TaPd₅ [F-43m]
functional: r2SCAN meta-GGA
density of states within about 0.2 eV of the Fermi level: 0.483 states/eV per atom

Ba₂TiTaO₆ [P4/mmm], (100) in-plane biaxial strain of +1%
functional: DFT (PBE)
density of states within about 0.2 eV of the Fermi level: 0.246 states/eV per atom
energy relative to the unstrained cell: 2.597 meV/atom
mean in-plane stress, positive in tension: 3.138 GPa

SbNbCSn [P3m1], under 0.5 GPa pressure
functional: optB86b-vdW
remark: doubtful
density of states within about 0.2 eV of the Fermi level: 0.718 states/eV per atom

SrPbTi2S6 [P4/mmm], at 2 GPa
functional: AM05
density of states within about 0.2 eV of the Fermi level: 0.301 states/eV per atom

Cd₂SbCl [R3m]
functional: DFT (PBEsol)
density of states within about 0.2 eV of the Fermi level: 0.194 states/eV per atom
mean Fermi velocity: 3.724 10⁵ m/s

InSnTe2 [P4/mmm], +1% biaxial strain in the (001) plane
functional: WC
density of states within about 0.2 eV of the Fermi level: 0.428 states/eV per atom
mean Fermi velocity: 5.905 10⁵ m/s

Ge₂In₂STe₄ [Cm]
functional: DFT (PBEsol)
density of states within about 0.2 eV of the Fermi level: 0.302 states/eV per atom

CsCl-type cobalt aluminide
functional: r2SCAN meta-GGA
density of states within about 0.2 eV of the Fermi level: 0.346 states/eV per atom
mean Fermi velocity: 2.980 10⁵ m/s
melting point: 2387 K
experiment: melting point = 1628 °C (congruent)